{"compound": "tetragonal BeTe2Zn", "space_group": "I-42d", "method": "a fit to the RPA's screening (on r2SCAN's bands)", "inverse range of the screening [Å⁻¹]": 1.19}
{"compound": "rhombohedral Cu3SSe3Ta", "space_group": "R3m", "method": "a fit to the RPA's screening (on r2SCAN's bands)", "inverse range of the screening [Å⁻¹]": 1.25}